crystal, case, theory, remark, result
wurtzite AlN with 12.5% In and 12.5% Gd on the cation sublattice, "stress-free, one quasi-random Al36In6Gd6N48 cell, single domain", LDA, not checked against measurements, elastic tensor component C11 303 GPa; elastic tensor component C12 134 GPa; elastic tensor component C13 118 GPa; elastic tensor component C33 290 GPa; elastic tensor component C44 84 GPa
wurtzite GaN with Nd on 4.17% of the cation sites, "stress-free, one quasi-random Ga46Nd2N48 cell, single domain", r2SCAN+rVV10, not checked against measurements, elastic tensor component C11 337 GPa; elastic tensor component C12 134 GPa; elastic tensor component C13 103 GPa; elastic tensor component C33 369 GPa; elastic tensor component C44 88 GPa
wurtzite AlN with 12.5% B and 12.5% La on the cation sublattice, "stress-free, one quasi-random Al36B6La6N48 cell, single domain", LDA, not checked against measurements, elastic tensor component C11 188 GPa; elastic tensor component C12 80 GPa; elastic tensor component C13 110 GPa; elastic tensor component C33 280 GPa; elastic tensor component C44 74 GPa
wurtzite AlN with Nd on 8.33% of the cation sites, "stress-free, one quasi-random Al44Nd4N48 cell, single domain", PBEsol, not checked against measurements, elastic tensor component C11 322 GPa; elastic tensor component C12 133 GPa; elastic tensor component C13 111 GPa; elastic tensor component C33 311 GPa; elastic tensor component C44 93 GPa
Hf0.5Zr0.5O2 (Pca2₁) doped with Sn at 12.5% of the cation sublattice, "stress-free, one quasi-random Hf14Zr14Sn4O64 cell, single domain, axis 1 the long one and 3 along the polarization as counted from fluorite", r2SCAN, not checked against measurements, elastic tensor component C11 245 GPa; elastic tensor component C22 379 GPa; elastic tensor component C33 365 GPa; elastic tensor component C23 111 GPa; elastic tensor component C13 45 GPa; elastic tensor component C12 92 GPa
ZnS in the wurtzite structure, "stress-free, single domain", r2SCAN+rVV10, not checked against measurements, elastic tensor component C11 130 GPa; elastic tensor component C12 62 GPa; elastic tensor component C13 48 GPa; elastic tensor component C33 155 GPa; elastic tensor component C44 29 GPa
polar Pca2₁ orthorhombic HfO2, "stress-free, single domain, axis 1 the long one and 3 along the polarization as counted from fluorite", PBEsol, not checked against measurements, elastic tensor component C11 395 GPa; elastic tensor component C22 400 GPa; elastic tensor component C33 390 GPa; elastic tensor component C23 132 GPa; elastic tensor component C13 120 GPa; elastic tensor component C12 155 GPa
polar Pca2₁ phase of ZrO2 with 3.12 cat.% Nb and N on 1.56% of anion sites, "stress-free, one quasi-random Zr31NbO63N cell, single domain, axis 1 the long one and 3 along the polarization as counted from fluorite", PBEsol, not checked against measurements, elastic tensor component C11 362 GPa; elastic tensor component C22 375 GPa; elastic tensor component C33 367 GPa; elastic tensor component C23 126 GPa; elastic tensor component C13 111 GPa; elastic tensor component C12 142 GPa
wurtzite-type ZnO with beryllium substituted on 25% of the cation sites, "(0001) film at +2% biaxial strain, one quasi-random Zn36Be12O48 cell, single domain", PBEsol, not checked against measurements, elastic tensor component C11 219 GPa; elastic tensor component C12 109 GPa; elastic tensor component C13 103 GPa; elastic tensor component C33 213 GPa; elastic tensor component C44 53 GPa
wurtzite Al0.75Sc0.25N with Ca on 8.33% of the cation sites and Zr on 8.33% of the cation sites, "stress-free, one quasi-random Al28Sc12Zr4Ca4N48 cell, single domain", HSE06, not checked against measurements, elastic tensor component C11 276 GPa; elastic tensor component C12 144 GPa; elastic tensor component C13 129 GPa; elastic tensor component C33 188 GPa; elastic tensor component C44 95 GPa
wurtzite-type ZnO with cadmium substituted on 25% of the cation sites, "stress-free, one quasi-random Zn36Cd12O48 cell, single domain", r2SCAN, not checked against measurements, elastic tensor component C11 185 GPa; elastic tensor component C12 121 GPa; elastic tensor component C13 108 GPa; elastic tensor component C33 184 GPa; elastic tensor component C44 32 GPa
wurtzite AlN with Mg on 8.33% of the cation sites and Zr on 8.33% of the cation sites, "(0001) film at +1% biaxial strain, one quasi-random Al40Mg4Zr4N48 cell, single domain", r2SCAN+rVV10, not checked against measurements, elastic tensor component C11 339 GPa; elastic tensor component C12 130 GPa; elastic tensor component C13 114 GPa; elastic tensor component C33 276 GPa; elastic tensor component C44 113 GPa
wurtzite AlN with 4.17% Zn and 4.17% Ti on the cation sublattice, "stress-free, one quasi-random Al44Zn2Ti2N48 cell, single domain", HSE06, not checked against measurements, elastic tensor component C11 390 GPa; elastic tensor component C12 142 GPa; elastic tensor component C13 114 GPa; elastic tensor component C33 358 GPa; elastic tensor component C44 117 GPa
Pca2₁ HfO2 with an uncompensated oxygen-vacancy concentration of 1.56% of the O sublattice, "stress-free, Hf32O63 cell, single domain, axis 1 the long one and 3 along the polarization as counted from fluorite", r2SCAN+rVV10, not checked against measurements, elastic tensor component C11 409 GPa; elastic tensor component C22 412 GPa; elastic tensor component C33 392 GPa; elastic tensor component C23 132 GPa; elastic tensor component C13 120 GPa; elastic tensor component C12 159 GPa
polar orthorhombic (Pca21) Hf0.5Zr0.5O2 with Sn on 6.25% of the cation sites, "(111) film at 0% biaxial strain, one quasi-random Hf15Zr15Sn2O64 cell, single domain, axis 1 the long one and 3 along the polarization as counted from fluorite", LDA, not checked against measurements, elastic tensor component C11 396 GPa; elastic tensor component C22 401 GPa; elastic tensor component C33 382 GPa; elastic tensor component C23 133 GPa; elastic tensor component C13 120 GPa; elastic tensor component C12 161 GPa
wurtzite-type Al0.83Sc0.17N with gallium substituted on 50% of the cation sites, "stress-free, one quasi-random Ga24Al16Sc8N48 cell, single domain", PBEsol, not checked against measurements, elastic tensor component C11 311 GPa; elastic tensor component C12 136 GPa; elastic tensor component C13 115 GPa; elastic tensor component C33 291 GPa; elastic tensor component C44 86 GPa
wurtzite GaN with 8.33% Be and 8.33% Ti on the cation sublattice, "stress-free, one quasi-random Ga40Be4Ti4N48 cell, single domain", r2SCAN, not checked against measurements, elastic tensor component C11 344 GPa; elastic tensor component C12 131 GPa; elastic tensor component C13 102 GPa; elastic tensor component C33 365 GPa; elastic tensor component C44 92 GPa
wurtzite AlN with Y on 8.33% of the cation sites, "(0001) film at +2% biaxial strain, one quasi-random Al44Y4N48 cell, single domain", r2SCAN, not checked against measurements, elastic tensor component C11 327 GPa; elastic tensor component C12 114 GPa; elastic tensor component C13 108 GPa; elastic tensor component C33 284 GPa; elastic tensor component C44 118 GPa
wurtzite Al0.75Sc0.25N with Zn on 4.17% of the cation sites and Zr on 4.17% of the cation sites, "stress-free, one quasi-random Al32Sc12Zr2Zn2N48 cell, single domain", r2SCAN+rVV10, not checked against measurements, elastic tensor component C11 314 GPa; elastic tensor component C12 148 GPa; elastic tensor component C13 132 GPa; elastic tensor component C33 230 GPa; elastic tensor component C44 98 GPa
wurtzite GaN with 4.17% Sr and 4.17% Ti on the cation sublattice, "stress-free, one quasi-random Ga44Sr2Ti2N48 cell, single domain", HSE06, not checked against measurements, elastic tensor component C11 330 GPa; elastic tensor component C12 131 GPa; elastic tensor component C13 103 GPa; elastic tensor component C33 350 GPa; elastic tensor component C44 89 GPa
wurtzite-type AlN with lutetium substituted on 33.3% of the cation sites, "(0001) film at +1% biaxial strain, one quasi-random Al32Lu16N48 cell, single domain", LDA, not checked against measurements, elastic tensor component C11 276 GPa; elastic tensor component C12 139 GPa; elastic tensor component C13 131 GPa; elastic tensor component C33 199 GPa; elastic tensor component C44 95 GPa
polar orthorhombic (Pca21) Hf0.5Zr0.5O2 with Ca on 6.25% of the cation sites and Nb on 12.5% of the cation sites, "stress-free, one quasi-random Hf13Zr13Nb4Ca2O64 cell, single domain, axis 1 the long one and 3 along the polarization as counted from fluorite", HSE06, not checked against measurements, elastic tensor component C11 306 GPa; elastic tensor component C22 379 GPa; elastic tensor component C33 369 GPa; elastic tensor component C23 122 GPa; elastic tensor component C13 84 GPa; elastic tensor component C12 114 GPa
wurtzite-type Al0.67Sc0.33N with boron substituted on 8.33% of the cation sites, "(0001) film at -1% biaxial strain, one quasi-random Al28Sc16B4N48 cell, single domain", r2SCAN, not checked against measurements, elastic tensor component C11 309 GPa; elastic tensor component C12 157 GPa; elastic tensor component C13 124 GPa; elastic tensor component C33 215 GPa; elastic tensor component C44 91 GPa
La-substituted wurtzite ZnO (cation-site fraction 12.5%) with compensating cation vacancies (cation-site fraction 6.25%), "stress-free, one quasi-random Zn39La6O48 cell, single domain", PBEsol, not checked against measurements, elastic tensor component C11 151 GPa; elastic tensor component C12 99 GPa; elastic tensor component C13 86 GPa; elastic tensor component C33 162 GPa; elastic tensor component C44 31 GPa
Lu-doped polar orthorhombic Hf0.5Zr0.5O2 (Pca2₁) with Lu on 6.25% of cation sites and charge-compensating vacancies on 1.56% of O sites, "(001) film at 0% biaxial strain, one quasi-random Hf15Zr15Lu2O63 cell, single domain, axis 1 the long one and 3 along the polarization as counted from fluorite", LDA, not checked against measurements, elastic tensor component C11 399 GPa; elastic tensor component C22 393 GPa; elastic tensor component C33 385 GPa; elastic tensor component C23 136 GPa; elastic tensor component C13 134 GPa; elastic tensor component C12 167 GPa
polar Pca2₁ phase of HfO2 with 3.12 cat.% Al and 3.12 cat.% V, "stress-free, one quasi-random Hf30AlVO64 cell, single domain, axis 1 the long one and 3 along the polarization as counted from fluorite", r2SCAN, not checked against measurements, elastic tensor component C11 296 GPa; elastic tensor component C22 391 GPa; elastic tensor component C33 395 GPa; elastic tensor component C23 127 GPa; elastic tensor component C13 84 GPa; elastic tensor component C12 114 GPa
Ba-doped polar orthorhombic Hf0.5Zr0.5O2 (Pca2₁) with Ba on 6.25% of cation sites and charge-compensating vacancies on 3.12% of O sites, "(111) film at -2% biaxial strain, one quasi-random Hf15Zr15Ba2O62 cell, single domain, axis 1 the long one and 3 along the polarization as counted from fluorite", r2SCAN, not checked against measurements, elastic tensor component C11 370 GPa; elastic tensor component C22 329 GPa; elastic tensor component C33 338 GPa; elastic tensor component C23 104 GPa; elastic tensor component C13 114 GPa; elastic tensor component C12 140 GPa
wurtzite-type GaN with scandium substituted on 33.3% of the cation sites, "(0001) film at 0% biaxial strain, one quasi-random Ga32Sc16N48 cell, single domain", PBEsol, not checked against measurements, elastic tensor component C11 273 GPa; elastic tensor component C12 137 GPa; elastic tensor component C13 120 GPa; elastic tensor component C33 222 GPa; elastic tensor component C44 73 GPa
La-doped polar orthorhombic Hf0.5Zr0.5O2 (Pca2₁) with La on 6.25% of cation sites and charge-compensating vacancies on 1.56% of O sites, "(111) film at +1% biaxial strain, one quasi-random Hf15Zr15La2O63 cell, single domain, axis 1 the long one and 3 along the polarization as counted from fluorite", r2SCAN, not checked against measurements, elastic tensor component C11 296 GPa; elastic tensor component C22 354 GPa; elastic tensor component C33 359 GPa; elastic tensor component C23 116 GPa; elastic tensor component C13 86 GPa; elastic tensor component C12 109 GPa
Hf0.5Zr0.5O2 (Pca2₁) doped with Si at 6.25% of the cation sublattice, "(111) film at -1% biaxial strain, one quasi-random Hf15Zr15Si2O64 cell, single domain, axis 1 the long one and 3 along the polarization as counted from fluorite", PBEsol, not checked against measurements, elastic tensor component C11 313 GPa; elastic tensor component C22 373 GPa; elastic tensor component C33 368 GPa; elastic tensor component C23 136 GPa; elastic tensor component C13 101 GPa; elastic tensor component C12 133 GPa
wurtzite AlN with 4.17% Sr and 4.17% Si on the cation sublattice, "stress-free, one quasi-random Al44Sr2Si2N48 cell, single domain", PBEsol, not checked against measurements, elastic tensor component C11 345 GPa; elastic tensor component C12 131 GPa; elastic tensor component C13 107 GPa; elastic tensor component C33 334 GPa; elastic tensor component C44 101 GPa
wurtzite AlN with 8.33% Sr and 8.33% Hf on the cation sublattice, "stress-free, one quasi-random Al40Sr4Hf4N48 cell, single domain", r2SCAN+rVV10, not checked against measurements, elastic tensor component C11 317 GPa; elastic tensor component C12 135 GPa; elastic tensor component C13 113 GPa; elastic tensor component C33 296 GPa; elastic tensor component C44 95 GPa